Simulation summary

According to EAM (force field), AlMo₄ (space group I4/m, tetragonal) has an elastic constant C44 of 80.93 GPa, a Poisson's ratio (Hill average) of 0.293, a longitudinal speed of sound in a polycrystal of 5.883 km/s, a transverse speed of sound in a polycrystal of 3.184 km/s and an elastic Debye temperature of 419.9 K. At the PET-MAD-S 1.6+D3(BJ) (machine-learned potential) level, CsAg₂RhF₆ (space group R3̄, rhombohedral) shows an elastic constant C44 of 10.21 GPa, a Poisson's ratio (Hill average) of 0.398, a longitudinal speed of sound in a polycrystal of 3.107 km/s, a transverse speed of sound in a polycrystal of 1.281 km/s and an elastic Debye temperature of 166.4 K. According to PET-MAD-S 1.6 (machine-learned potential), CdPbSnSe₃ (space group P3m1, trigonal) has an elastic constant C44 of 26.23 GPa, a Poisson's ratio (Hill average) of 0.329, a longitudinal speed of sound in a polycrystal of 3.416 km/s, a transverse speed of sound in a polycrystal of 1.726 km/s and an elastic Debye temperature of 193.0 K. According to PET-OMAD-S (machine-learned potential), YPd₅Sn (space group P4/mmm, tetragonal) has an elastic constant C44 of 63.44 GPa, a Poisson's ratio (Hill average) of 0.341, a longitudinal speed of sound in a polycrystal of 4.463 km/s, a transverse speed of sound in a polycrystal of 2.194 km/s and an elastic Debye temperature of 282.1 K. At the PET-MAD-S 1.6 (machine-learned potential) level, Ti₂MoNbC₄ (space group P4mm, tetragonal) shows an elastic constant C44 of 123.6 GPa, a Poisson's ratio (Hill average) of 0.246, a longitudinal speed of sound in a polycrystal of 8.451 km/s, a transverse speed of sound in a polycrystal of 4.906 km/s and an elastic Debye temperature of 740.1 K. According to PET-OMat-S+D3(BJ) (machine-learned potential), ordered AlAs₀.₈Sb₀.₂ (space group I4̄m2, tetragonal) has an elastic constant C44 of 47.59 GPa, a Poisson's ratio (Hill average) of 0.274, a Vickers hardness (empirical estimate) of 5.515 GPa, a longitudinal speed of sound in a polycrystal of 5.515 km/s, a transverse speed of sound in a polycrystal of 3.078 km/s and an elastic Debye temperature of 353.9 K. At the MACE-MPA-0 (machine-learned potential) level, TiPdAl (space group P6₃/mmc, hexagonal) shows an elastic constant C44 of 30.49 GPa, a Poisson's ratio (Hill average) of 0.339, a longitudinal speed of sound in a polycrystal of 5.409 km/s, a transverse speed of sound in a polycrystal of 2.671 km/s and an elastic Debye temperature of 358.9 K. According to DFT (PBEsol), Ca₂AuCu (space group Fm3̄m, cubic) has an elastic constant C44 of 26.82 GPa, a Drude plasma energy (mean over directions) of 6.250 eV, a resistivity times mean free path, ρλ (mean over directions) of 9.174 10⁻¹⁶ Ω m², a Poisson's ratio (Hill average) of 0.306, a longitudinal speed of sound in a polycrystal of 3.541 km/s and a transverse speed of sound in a polycrystal of 1.871 km/s. At the PET-OMat-S (machine-learned potential) level, Y₃Pd₂Zn (space group P4/mmm, tetragonal) shows an elastic constant C44 of 32.16 GPa, a Poisson's ratio (Hill average) of 0.328, a longitudinal speed of sound in a polycrystal of 4.100 km/s, a transverse speed of sound in a polycrystal of 2.073 km/s and an elastic Debye temperature of 246.5 K. At the MACE-MPA-0 (machine-learned potential) level, RhCu2Al4 (space group I4/mmm) shows an elastic constant C44 of 81.87 GPa, a Poisson's ratio (Hill average) of 0.323, a longitudinal speed of sound in a polycrystal of 6.124 km/s, a transverse speed of sound in a polycrystal of 3.131 km/s and an elastic Debye temperature of 425.7 K. At the SevenNet-0+D3(BJ) (machine-learned potential) level, Mg₃Zn₄S₅Se₂ (space group R3m, rhombohedral) shows an elastic constant C44 of 18.33 GPa, a Poisson's ratio (Hill average) of 0.344, a longitudinal speed of sound in a polycrystal of 5.117 km/s, a transverse speed of sound in a polycrystal of 2.495 km/s and an elastic Debye temperature of 299.6 K. At the PET-OMAD-S (machine-learned potential) level, BeCd₂ZnS₄ (space group R3m, rhombohedral) shows an elastic constant C44 of 21.02 GPa, a Poisson's ratio (Hill average) of 0.341, a longitudinal speed of sound in a polycrystal of 4.810 km/s, a transverse speed of sound in a polycrystal of 2.364 km/s and an elastic Debye temperature of 288.5 K.